Computed values

compound	symmetry	case	theory	remark	result
N_O in amorphous In-Zn oxide (In:Zn = 1:1)	-	original local environment of the O site: 2 Zn at 1.95 and 2.08 Å, 2 In at 2.07 and 2.14 Å	HSE06 (relaxed in HSE06)	a learned potential made the glass; not checked against measurements, and a related check on crystals missed; one site in one model	effective correlation energy U 0.00 eV
wurtzite ZnO	P63mc	K on Zn's site, net spin 1 μB at charge 0 and 0 μB at charge -1	HSE06	such barriers missed their lab check, and real ones can be far lower	classical electron capture barrier at charge 0 from the configuration coordinate diagram 0.34 eV
amorphous InGaZnO4 of low density (5.24 g/cm³)	-	O atom (neighbours Zn at 1.91 Å (which has 4 O), In at 2.10 Å (5 O), Zn at 2.10 Å (4 O), In at 2.22 Å (5 O)), defect-free, quenched sample 4, 1 eV broadening, energy scale calibrated to ZnO's measured peak	r2SCAN with a full core hole	such values missed their lab check; a learned potential made the glass	X-ray absorption onset E_onset at the O K edge (0.25 Mb criterion) 531.96 eV; center of gravity of the O K-edge absorption from 528 to 548 eV 538.51 eV; energy of the 1st of 3 peaks in the oxygen K-edge X-ray absorption spectrum 533.7 eV; O K-edge NEXAFS peak energy (2nd peak out of 3) 536.7 eV; photon energy at the 3rd of 3 O K-edge absorption maxima 544.2 eV
SiMe2(NMe2)2 adsorbed on a free monolayer of MoS2, with one top S in 16 missing	-	non-dissociative adsorption, θ = 0.72 nm⁻²	r2SCAN+rVV10	-	E_def(surface) 0.00 eV; energy cost of distorting the adsorbate from its free geometry to its adsorbed geometry 0.12 eV; adsorbate-surface interaction energy E_int at the adsorbed geometry -0.73 eV; Ec^nl contribution to E_ads -0.54 eV